DFT (r2SCAN) gives amorphous copper-molybdenum (50 at.% Cu and 50 at.% Mo) (remark: a learned potential made the glass; the alloy has partly unmixed; some cells are partly ordered; this method failed its lab check) a total thermal conductivity at 300 K of 6.74 W/m·K, an electronic contribution to the thermal conductivity at 300 K of 5.89 W/m·K and a vibrational thermal conductivity at 300 K of 0.85 W/m·K. DFT (r2SCAN) gives amorphous tungsten-boron-nitrogen (60 at.% W, 20 at.% B and 20 at.% N) (remark: a learned potential made the glass; this method failed its lab check) a total thermal conductivity at 300 K of 4.17 W/m·K, an electronic contribution to the thermal conductivity at 300 K of 3.64 W/m·K and a vibrational thermal conductivity at 300 K of 0.52 W/m·K. DFT (r2SCAN) gives amorphous Zr$_{0.78}$Si$_{0.22}$ (remark: a learned potential made the glass; this method failed its lab check) a total thermal conductivity at 300 K of 4.66 W/m·K, an electronic contribution to the thermal conductivity at 300 K of 4.13 W/m·K and a vibrational thermal conductivity at 300 K of 0.53 W/m·K. DFT (r2SCAN) predicts that amorphous W$_{0.52}$Ni$_{0.37}$Al$_{0.11}$ (remark: a learned potential made the glass; some cells are partly ordered; this method failed its lab check) has a total thermal conductivity at 300 K of 5.38 W/m·K, an electronic contribution to the thermal conductivity at 300 K of 4.87 W/m·K and a vibrational thermal conductivity at 300 K of 0.51 W/m·K. DFT (r2SCAN) gives amorphous W$_{0.76}$Ni$_{0.24}$ (remark: a learned potential made the glass; some cells are partly ordered; this method failed its lab check) a total thermal conductivity at 300 K of 5.89 W/m·K, an electronic contribution to the thermal conductivity at 300 K of 5.30 W/m·K and a vibrational thermal conductivity at 300 K of 0.59 W/m·K. DFT (r2SCAN) gives amorphous Cu58Zr42 (remark: a learned potential made the glass; this method failed its lab check) a total thermal conductivity at 300 K of 4.80 W/m·K, an electronic contribution to the thermal conductivity at 300 K of 4.15 W/m·K and a vibrational thermal conductivity at 300 K of 0.65 W/m·K. DFT (r2SCAN) predicts that amorphous Ni$_{0.63}$Ir$_{0.28}$P$_{0.09}$ (remark: a learned potential made the glass; some cells are partly ordered; this method failed its lab check) has a total thermal conductivity at 300 K of 8.05 W/m·K, an electronic contribution to the thermal conductivity at 300 K of 7.41 W/m·K and a vibrational thermal conductivity at 300 K of 0.64 W/m·K. DFT (r2SCAN) gives amorphous W$_{0.79}$N$_{0.21}$ (remark: a learned potential made the glass; some cells are partly ordered; this method failed its lab check) a total thermal conductivity at 300 K of 4.85 W/m·K, an electronic contribution to the thermal conductivity at 300 K of 4.29 W/m·K and a vibrational thermal conductivity at 300 K of 0.56 W/m·K. DFT (r2SCAN) gives amorphous Ti57Cu33B10 (remark: a learned potential made the glass; this method failed its lab check) a total thermal conductivity at 300 K of 4.53 W/m·K, an electronic contribution to the thermal conductivity at 300 K of 3.74 W/m·K and a vibrational thermal conductivity at 300 K of 0.79 W/m·K. DFT (r2SCAN) predicts that amorphous Ni$_{0.51}$Ta$_{0.24}$Zr$_{0.14}$P$_{0.11}$ (remark: a learned potential made the glass; this method failed its lab check) has a total thermal conductivity at 300 K of 4.38 W/m·K, an electronic contribution to the thermal conductivity at 300 K of 3.84 W/m·K and a vibrational thermal conductivity at 300 K of 0.54 W/m·K. DFT (r2SCAN) predicts that amorphous Ni$_{0.5}$B$_{0.33}$Mo$_{0.17}$ (remark: a learned potential made the glass; this method failed its lab check) has a total thermal conductivity at 300 K of 5.38 W/m·K, an electronic contribution to the thermal conductivity at 300 K of 4.56 W/m·K and a vibrational thermal conductivity at 300 K of 0.82 W/m·K. DFT (r2SCAN) predicts that amorphous tungsten-boron-nitrogen (50 at.% W, 40 at.% B and 10 at.% N) (remark: a learned potential made the glass; this method failed its lab check) has a total thermal conductivity at 300 K of 4.23 W/m·K, an electronic contribution to the thermal conductivity at 300 K of 3.73 W/m·K and a vibrational thermal conductivity at 300 K of 0.50 W/m·K. DFT (r2SCAN) predicts that amorphous Ti56Zr32Al12 (remark: a learned potential made the glass; some cells are partly ordered; this method failed its lab check) has a total thermal conductivity at 300 K of 4.81 W/m·K, an electronic contribution to the thermal conductivity at 300 K of 4.15 W/m·K and a vibrational thermal conductivity at 300 K of 0.67 W/m·K. DFT (r2SCAN) gives amorphous Ni$_{0.64}$B$_{0.36}$ (remark: a learned potential made the glass; this method failed its lab check) a total thermal conductivity at 300 K of 6.07 W/m·K, an electronic contribution to the thermal conductivity at 300 K of 5.15 W/m·K and a vibrational thermal conductivity at 300 K of 0.93 W/m·K. DFT (r2SCAN) predicts that amorphous Ni61Al25Nb9Ta5 (remark: a learned potential made the glass; some cells are partly ordered; this method failed its lab check) has a total thermal conductivity at 300 K of 5.32 W/m·K, an electronic contribution to the thermal conductivity at 300 K of 4.61 W/m·K and a vibrational thermal conductivity at 300 K of 0.71 W/m·K.